[DFT-r2SCAN] Sr3BiRhO6 [R-3c]: rms displacement at 298 K (O, c) = 0.086 Å, rms displacement at 298 K (O, perpendicular to c) = 0.087 Å
[r2SCAN+rVV10] SrIn2Se4 [Cccm]: rms displacement at 298 K (Se, a) = 0.113 Å, rms displacement at 298 K (Se, b) = 0.121 Å, rms displacement at 298 K (Se, c) = 0.113 Å
[r2SCAN+rVV10] SrYAgTe3 [P21/m]: rms displacement at 298 K (Ag, a) = 0.161 Å, rms displacement at 298 K (Ag, b) = 0.133 Å, rms displacement at 298 K (Ag, c) = 0.132 Å, rms displacement at 298 K (Sr, a) = 0.117 Å, rms displacement at 298 K (Sr, b) = 0.101 Å, rms displacement at 298 K (Sr, c) = 0.130 Å
[DFT-r2SCAN] Sm3NiGaS7 [P63]: rms displacement at 298 K (S, c) = 0.090 Å, rms displacement at 298 K (S, perpendicular to c) = 0.091 Å